{"formula": "N2SbSe2", "sg": "C2/m", "xc": "r2SCAN+rVV10", "atomic volume [Å^3/atom]": 25.1}